Simulation summary

WC gives V3Sb2 (space group R-3m, rhombohedral) a DOS near EF (about ±0.4 eV) of 0.816 states/eV per atom.

DFT-r2SCAN gives the (11-20) surface of CoPt (space group R-3m) (8.0 Å film) a DOS near EF (about ±0.2 eV) of 0.951 states/eV per atom, a spin polarization P close to the Fermi level of -71.07 % and a maximum site-projected spin moment of 2.164 μB.

DFT-PBE predicts that ordered Ge0.5Si2.5N4 (space group Pm, monoclinic) has a formation energy of -0.9 eV atom⁻¹.

PBE+D3(BJ) gives an isolated sheet of BiSb3STe5 (space group Cm, monoclinic) (2L) (remark: doubtful) an electron affinity (EA) of 4.1 eV.